Crystal  Space group  Theory  Remark  Energy of mixing from Fe2GeSi and Fe2SnSi in the P-6m2 structure [meV/atom]
Fe₆Sn₂GeSi₃  P6̄m2, No. 187  DFT (LDA)  doubtful: it includes the strain energy of another functional's geometry  -20.27